DFT results

Within MS-PBEl, a (001) film of ZrIr2Si (about 10 Å thick (on the ordered crystal's own axes), with Ru for the outermost Ir) is found to have a workfunction of 3.42 eV.
SrAuAs(11-20) surface (P-6m2) (11.0 Å thick film) was studied in HSE12s, where its computed VBM–CBM gap equals 0.00 eV.
A neutral Ag interstitial in LaAg<sub>8</sub>Zn<sub>4</sub> (C2/m) (calculated in a cell of 26 atoms) was studied in HISS, where its D(E) averaged from about 0.4 eV below to about 0.4 eV above E<sub>F</sub> equals 0.298 states/eV per atom.
Within HSE06 hybrid DFT, the (100) surface of Ta5Mo (C2/m) (4.9 Å film) is found to have a D(E) averaged from about 0.2 eV below to about 0.2 eV above E<sub>F</sub> of 0.415 states/eV per atom.
Ca substituting for K (12-fold site) in K4Ru2OCl10 (I4/mmm) (25% Ca) was studied in EV93, where its total magnetic moment per cell equals 1 μB and its maximum spin magnetic moment on a single atom equals 0.342 μB.
Within r2SCAN+SOC, Ca<sub>5</sub>LaN<sub>4</sub> (C2/m) is found to have a D(E) averaged from about 0.2 eV below to about 0.2 eV above E<sub>F</sub> of 0.211 states/eV per atom.
In<sub>2</sub>PBi(1 1 0) surface (I-42d) (6.7 Å thick film) was studied in r2SCAN meta-GGA, where its ionization energy equals 4.71 eV.
Within PET-OMAD-S (machine-learned potential), ordered Zn<sub>0.5</sub>Hg<sub>0.5</sub>As<sub>2</sub> (F222) is found to have an atomic volume of 23.0 Å³/atom.
Within MS1, K substituting for Ba (site 3 of 3) in Ba<sub>5</sub>Pd<sub>2</sub>Sn (Fmmm) (1 of 20 replaced) (remark: doubtful) is found to have a total magnetic moment per cell of 0.390 μB and a maximum spin magnetic moment on a single atom of 0.007 μB.
Br substituting for O in Fe2O3 (R-3c) (1 in 24) was studied in HISS, where its maximum spin magnetic moment on a single atom equals 4.206 μB.
Within r2SCAN meta-GGA, CaRhSb2 (R3m) is found to have a lattice parameter a of 4.270 Å, a unit-cell edge length c of 18.77 Å, a mass density of 6.495 g/cc, an average distance from each atom to its closest neighbor of 2.799 Å and a shortest interatomic distance of 2.665 Å.
ordered Mg<sub>0.5</sub>Cd<sub>0.5</sub>S (Cm) was studied in HSE06 hybrid DFT, where its lattice parameter a equals 13.54 Å, its unit-cell parameter b equals 4.086 Å, its unit-cell edge length c equals 7.055 Å, its mass density equals 3.472 g/cc, its average distance from each atom to its closest neighbor equals 2.472 Å and its β angle of the conventional unit cell equals 100.1 °.
Within DFT (PBEsol), Cd substituting for Ta in TaTe<sub>4</sub> (C2/c) (1 of 6 replaced) is found to have a lattice parameter a of 9.202 Å, a unit-cell parameter b of 9.198 Å, a unit-cell edge length c of 6.980 Å, an average nearest-neighbor distance at the 8-coordinate dopant site of 3.013 Å and a per-atom volume change ΔV/V<sub>0</sub> of 2.710 %.
Within HSE06 hybrid DFT, a neutral Se vacancy (site 4 of 7) in Mg<sub>3</sub>Zn<sub>4</sub>Se<sub>7</sub> (R3m) (calculated in a cell of 42 atoms) is found to have a computed maximum gap around the Fermi energy of 2.286 eV and a computed energy gap between occupied and unoccupied states of 2.286 eV.
Within TPSS, LaYTaNbO<sub>8</sub> (C2) is found to have a computed VBM–CBM gap of 3.95 eV.
NiPd<sub>7</sub>Cu<sub>2</sub> (Amm2) was studied in r2SCAN meta-GGA, where its D(E) averaged from about 0.4 eV below to about 0.4 eV above E<sub>F</sub> equals 1.028 states/eV per atom, its spin polarization P close to the Fermi level equals -37.63 % and its maximum spin magnetic moment on a single atom equals 1.116 μB.
Lu substituting for La in SrLaAuIn (F-43m) (1 of 8 replaced) was studied in HSE12s, where its D(E) averaged from about 0.4 eV below to about 0.4 eV above E<sub>F</sub> equals 0.580 states/eV per atom.
Within optB88-vdW, the (110) surface of LiZrRhSn (F-43m) (9.0 Å film) (remark: doubtful: it includes the strain energy of another functional's geometry) is found to have a surface energy σ of 1.59 J m-2.
A neutral Ag vacancy in Zr<sub>2</sub>AgIn (I4/mmm) (calculated in a cell of 32 atoms) was studied in HSE06 hybrid DFT, where its D(E) averaged from about 0.4 eV below to about 0.4 eV above E<sub>F</sub> equals 0.815 states/eV per atom.
Pb<sub>2</sub>CGe (R3m) was studied in r2SCAN meta-GGA, where its lattice parameter a equals 4.091 Å, its unit-cell edge length c equals 20.87 Å, its mass density equals 8.219 g/cc, its average distance from each atom to its closest neighbor equals 2.426 Å and its shortest interatomic distance equals 2.295 Å.
LiUN<sub>2</sub>(0 0 1) surface (I4<sub>1</sub>/amd) (8.3 Å thick film) was studied in r2SCAN meta-GGA, where its conduction band minimum below the vacuum level equals 1.94 eV.
Within HISS+SOC, BaAu<sub>2</sub>InBi(1 0 0) surface (I-4m2) (4.7 Å thick film) (remark: doubtful) is found to have a D(E) averaged from about 0.2 eV below to about 0.2 eV above E<sub>F</sub> of 0.544 states/eV per atom.
A neutral As-on-Ga antisite defect (site 2 of 7) in Ga<sub>7</sub>As<sub>5</sub>Sb<sub>2</sub> (Cm) (pure-element reservoirs, 42-atom supercell) was studied in SevenNet-l3i5 (machine-learned potential), where its ΔE<sub>f</sub> equals 1.13 eV.
Sc<sub>4</sub>Ni<sub>3</sub>Sn (C2/m) was studied in HSEsol+SOC, where its D(E) averaged from about 0.4 eV below to about 0.4 eV above E<sub>F</sub> equals 0.490 states/eV per atom.
Within HSE06 hybrid DFT, Fe substituting for Zn in MgCdZnSe<sub>3</sub> (Imm2) (1 of 5 replaced) is found to have a computed maximum gap around the Fermi energy of 2.313 eV, a computed energy gap between occupied and unoccupied states of 2.313 eV, a total magnetic moment per cell of 4 μB and a maximum spin magnetic moment on a single atom of 3.564 μB.
Al3GaSb3As (R3m) was studied in DFT-LDA, where its computed maximum gap around the Fermi energy equals 0.248 eV and its computed energy gap between occupied and unoccupied states equals 0.248 eV.
W2HfTiSi2Ge6 (C2) was studied in DFT-LDA, where its R at 589 nm equals 52.82 %, its n(589 nm) equals 4.263, its optical extinction coefficient at a wavelength of 589 nm equals 2.906, its n(193 nm) equals 1.571 and its optical extinction coefficient at a wavelength of 193 nm equals 3.461.
Within DFT (PBEsol), BaTiBi<sub>3</sub> (P6<sub>3</sub>/mmc) is found to have a bulk modulus K of 47 GPa.
Within HSE06+D3(BJ), NbMo<sub>3</sub>S<sub>4</sub>Se<sub>4</sub> (P-6m2) is found to have a bulk modulus K of 70 GPa.
Within BEEF-vdW, KScRu<sub>2</sub>O<sub>6</sub>(1 0 0) surface (Imm2) (5.6 Å thick film) is found to have a workfunction of 4.07 eV.
A neutral Ni vacancy (site 2 of 5) in MoNi14Ge (P4/mmm) (32-atom cell) was studied in DFT (PBEsol), where its D(E) averaged from about 0.4 eV below to about 0.4 eV above E<sub>F</sub> equals 1.327 states/eV per atom, its spin polarization P close to the Fermi level equals -30.15 %, its total magnetic moment per cell equals 7.606 μB and its maximum spin magnetic moment on a single atom equals 0.586 μB.
Al3Ga3S6TeSe2 (Cm) was studied in DFT (PBEsol), where its heat of formation equals -0.74 eV per atom.